First-principles data

Al1 Nb1 Pt1 [P6_3/mmc, #194] by r²SCAN → reflectivity at 450 nm 57 %, reflectivity at 550 nm 62 %, reflectivity at 633 nm 63 %, reflectivity at 650 nm 63 %
Zn2 Zr5 [C2/c, #15] by r²SCAN → reflectivity at 450 nm 57 %, reflectivity at 550 nm 58 %, reflectivity at 633 nm 59 %, reflectivity at 650 nm 59 %
Ca2As [Fm-3m] by r2SCAN+rVV10 → reflectivity at 450 nm 21 %, reflectivity at 550 nm 18 %, reflectivity at 633 nm 20 %, reflectivity at 650 nm 21 %
Al2 Co3 Mo1 [P4/mmm, #123] by r²SCAN → reflectivity at 450 nm 49 %, reflectivity at 550 nm 51 %, reflectivity at 633 nm 52 %, reflectivity at 650 nm 53 %